Calculated properties

We ran DFT-PBEsol on Si5GeN8 in I-4 and found that its energy of mixing from Ge3N4 and Si3N4 in the I-43d structure is 3.618 meV/atom.